DFT results

At the harmonic transition-state theory on RPBE//rev-vdW-DF2 level, the reaction Mo(CH2CHCH2)(Cp)* → Mo(Cp)* + CH2CHCH2* on Mo(110) (remark: an adsorbate's ring lies on the surface, and has nearly left its metal) shows a log10 of the backward rate constant in s⁻¹ (300 °C, per site at unit coverages) of 9.5.

At the harmonic transition-state theory on optB88-vdW//rev-vdW-DF2 level, the reaction Ni(CH2CHCH2)(Cp)* → Ni(cyclo[CCHCHCHCH])(CH2CHCH2)* + H* on Al/Ni-terminated NiAl(110) precovered with 12.8 Al per nm² (cell cross-section 0.94 nm^2) (remark: the same calculation in rev-vdW-DF2 missed its lab check on clean surfaces' barriers; the surface itself rearranges; an adsorbate's ring lies on the surface, and has nearly left its metal; an adsorbed state may be short-lived; a lower path, on which other bonds change too, may exist) shows a log10 of the backward rate constant in s⁻¹ (300 °C, per site at unit coverages) of -6.9.

According to harmonic transition-state theory on optB88-vdW//rev-vdW-DF2, Si₃H₈* → SiH₃SiHSiH₃* + H* on CoSi(100) (Co/Si-terminated) with 2.6 nm⁻² of preadsorbed acetylacetonate (1.56 nm² cell, acac: acetylacetonate) (remark: the same calculation in rev-vdW-DF2 missed its lab check on clean surfaces' barriers) has a log10 of the backward rate constant in s⁻¹ (300 °C, per site at unit coverages) of 12.6 and a log10 of the reaction probability per collision from the gas (300 °C, if the layer doesn't block it) of 0.0.

According to harmonic transition-state theory on optB88-vdW//rev-vdW-DF2, the decomposition of adsorbed CoH(PF₃)₄ to adsorbed Co(PF₃)₄ and adsorbed H on silicon-terminated CoSi₂(111) with 6.1 preadsorbed silicon atoms per square nanometer (cell cross-section 1.49 nm^2) (remark: the same calculation in rev-vdW-DF2 missed its lab check on clean surfaces' barriers; the surface itself rearranges; the barrier may be too low, as DFT didn't follow the whole path) has a log10 of the backward rate constant in s⁻¹ (300 °C, per site at unit coverages) of 1.8.

According to harmonic transition-state theory on optB88-vdW//rev-vdW-DF2, the reaction RuO3(OH)* → RuO4* + H* on Ru(10-11) (remark: the same calculation in rev-vdW-DF2 missed its lab check on barriers; the barrier may be far too high, as the path may not begin at the reactant's lowest pose) has a log10 of the backward rate constant in s⁻¹ (300 °C, per site at unit coverages) of 0.1.

According to harmonic transition-state theory on optB88-vdW//rev-vdW-DF2, the reaction Rh(MeCp)(chd)* + O* → Rh(cyclo[C(CH2)CHCHCHCH])(chd)* + OH* on Rh(111) (chd: 1,3-cyclohexadiene) (remark: the same calculation in rev-vdW-DF2 missed its lab check on barriers; an adsorbate's ring lies on the surface, and has nearly left its metal) has a log10 of the backward rate constant in s⁻¹ (300 °C, per site at unit coverages) of -12.1.

According to harmonic transition-state theory on optB88-vdW//rev-vdW-DF2, the reaction H2* → 2 H* on Ir(111) precovered with 5.8 I per nm² (1.03 nm² cell) (remark: the same calculation in rev-vdW-DF2 missed its lab check on clean surfaces' barriers; no saddle, as the path falls straight to the products) has a log10 of the backward rate constant in s⁻¹ (300 °C, per site at unit coverages) of 5.8 and a log10 of the reaction probability per collision from the gas (300 °C, if the layer doesn't block it) of -1.6.

At the harmonic transition-state theory on rev-vdW-DF2 level, Ir(CO)(ads) → Ir(ads) + CO(ads) on IrSi(011) (b < a < c), Si termination, Si precoverage 15.3 nm⁻² (cell cross-section 1.57 nm^2) (remark: this method missed its lab check on clean surfaces' barriers; the surface itself rearranges; an adsorbed state may be short-lived; the barrier may be far too high, as the path may not begin at the reactant's lowest pose; the layer is metastable; only an estimate, as no saddle converged) shows a log10 of the backward rate constant in s⁻¹ (300 °C, per site at unit coverages) of 11.9.

At the harmonic transition-state theory on r²SCAN+rVV10//rev-vdW-DF2 level, Cl transfer from adsorbed SiHCl₃ to the surface, leaving adsorbed SiHCl₂, on Si-terminated C54-TiSi₂(111) already bearing 4.4 CH₃CH(CH₃)O per square nanometer (cell cross-section 1.36 nm^2) (remark: the same calculation in rev-vdW-DF2 missed its lab check on clean surfaces' barriers; the surface itself rearranges; the layer rearranges into a higher form than its reference, and a lower one may exist; an adsorbed state may be short-lived; the layer has a lower arrangement that the search missed; counts from the reactant's rearranged layer; the search may have missed a lower arrangement of the layer; the barrier may be too low, as DFT didn't follow the whole path; a lower path may have been missed) shows a log10 of the backward rate constant in s⁻¹ (300 °C, per site at unit coverages) of 5.2.

According to harmonic transition-state theory on RPBE//rev-vdW-DF2, the reaction SiH3Cl* → SiH2Cl* + H* on Ni/Si-terminated NiSi(111) precovered with 1.9 dmap per nm² (1.54 nm² cell, dmap: 1-dimethylamino-2-propoxide) (remark: the layer rearranges into a lower form than its reference; the layer has a lower arrangement that the search missed) has a log10 of the backward rate constant in s⁻¹ (300 °C, per site at unit coverages) of 1.6.

According to harmonic transition-state theory on RPBE//rev-vdW-DF2, the reaction vtms* → Si(CH3)2(CHCH2)* + CH3* on Al/Cu-terminated θ-CuAl2(101) (vtms: vinyltrimethylsilane, SiC5H12) has a log10 of the backward rate constant in s⁻¹ (300 °C, per site at unit coverages) of 1.6 and a log10 of the reaction probability per collision from the gas (300 °C) of -21.0.